DFT results

| Compound | Space group | Case | Method | Remark | Result |
|---|---|---|---|---|---|
| Ti5MoMn6 | Immm | (001) surface, 12.5 Å film | GGA-PBEsol | - | mean distance to the nearest neighbour 2.501 Å; distance between the film's outermost nuclei 10.49 Å; shortest distance between two atoms 2.462 Å |
| (0001)-oriented rhombohedral Ba6Sr8Ca surface | R-3, rhombohedral | d_slab = 8.5 Å | GGA-PBEsol | - | work function 2.63 eV |
| (101)-oriented tetragonal RbCaCl3 surface | P4/mbm, tetragonal | d_slab = 8.7 Å | HSE | - | electron affinity 1.95 eV |
| (11-20)-oriented trigonal IrCo3Ni2 surface | P3m1, trigonal | d_slab = 5.1 Å | HSE | - | work function 4.34 eV |
| monoclinic In2Al2P3Sb | Cm, monoclinic | - | r²SCAN | - | volume 24.9 Å³/atom |
| monoclinic Nb3WSeTe7 | Cm, monoclinic | point defect Ta(Nb) (site 2 of 3), on 1 of 9 sublattice sites | BEEF-vdW | doubtful: it includes the strain energy of another functional's geometry | substitution energy 0.37 eV |
| Y4Rh2Au | - | thin (10-11)-oriented layer, about 12 Å thick, orientation given in the ordered crystal's axes, with lanthanum in place of the outermost yttrium | GGA-PBEsol | - | mean distance to the nearest neighbour 2.793 Å; height between the outermost atoms 11.72 Å; distance from a replaced site to the nearest atom of the rest of the film 2.551 Å |
| monoclinic Cs2CeI5Br | Cm, monoclinic | - | HSE | doubtful: this method may have relaxed the cell to another structure than the given one | volume 48.8 Å³/atom |